[PBEsol on HSE06 geometries] gallium mononitride (GaN), antisite Ga on the N sublattice (Ga_N), charge +2, spin 1, about C3v symmetry, nucleus: Ga with 4 N at 1.92 to 1.95 Å, 5.01 Å from the atom with the most spin, mean of 6 alike (remark: the isotropic part lacks core polarization): isotropic ⁶⁹Ga hyperfine coupling a = 19.4 MHz, axial ⁶⁹Ga hyperfine coupling b (A∥ = a + 2b) = 2.07 MHz